First-principles data

According to TM, tetragonal HfTiAuCu (P4mm) (remark: doubtful: it includes the strain energy of another functional's geometry) has a formation energy per atom of -0.30 eV atom⁻¹.
According to r2SCAN, an In dopant on an Al site in tetragonal TiAuAl (I4mm) (1 in 9) has a substitution energy of 0.77 eV.
At the HSE06+D3(BJ) level, monoclinic HfZr2S3Se3 (Cm) shows a calculated VBM–CBM gap of 1.33 eV.
According to PBEsol, a S dopant on an O site (site 2 of 3) in orthorhombic Ba2Sc2O5 (Pbam) (1 in 20) has a substitution energy of 3.17 eV.